tetragonal CuIn2 in #129 by hybrid DFT (HSE06) -> calculated energy band gap 0.00 eV
Sc2O2Te in P-3m1 by hybrid DFT (HSE06) (remark: doubtful) -> calculated min. direct gap 1.135 eV
trigonal Pd2AuIn3 in #164 by DFT (LDA) -> mean atomic volume 17.5 Å3/atom
VReSb4 in Cm by DFT (r2SCAN) -> DOS within ~0.2 eV of E_F 0.557 states/eV per atom
cubic Ti4PdPt3Ge4 in #215 by rev-vdW-DF2 -> formation enthalpy -0.78 eV atom⁻¹
orthorhombic Ni2CuAgC8N8 in #38 by PET-OMat-S+D3(BJ) (machine-learned potential) -> mean atomic volume 15.6 Å3/atom
MgCdZn2O4 in I-42m by DFT (PBEsol) (remark: doubtful) -> static dielectric constant κ 9.5
LiYS2 in P4/mmm by DFT (r2SCAN) -> formation enthalpy -2.07 eV atom⁻¹
trigonal ordered PtS1.5Te0.5 in #156, -1.5% biaxial strain in the (0001) plane by optB88-vdW -> DOS within ~0.2 eV of E_F 0.252 states/eV per atom, strain energy per atom 4.358 meV/atom, mean in-plane stress σ_∥ (positive = tensile) -2.283 GPa
V5RuSi2 in P-4m2, on the lattice of V5RuGe2 by optB86b-vdW -> DOS within ~0.2 eV of E_F 0.548 states/eV per atom
tetragonal Fr2ZnF4 in #139 by PET-MAD-S 1.6 (machine-learned potential) -> mean atomic volume 20.2 Å3/atom
tetragonal Ag2AlBSe4 in #82 by DFT (PBEsol) -> wavenumber of the lowest-lying optical phonon at the Brillouin zone centre (negative if imaginary) 21.50 cm⁻¹, average κ_L at 300 K 0.856 W/mK, phonon thermal conductivity along the c-axis at 300 K 0.725 W/mK, direction-averaged lattice contribution to the thermal conductivity at 300 K with every element isotopically pure 0.867 W/mK